Calculated properties

Crystal & Space group & Method & E_mix (ref. CdTe and HgTe, both P42/mnm) [meV/atom] \\
\hline
orthorhombic CdHg3Te4 & Amm2, orthorhombic & SCAN+rVV10 & 4.649 \\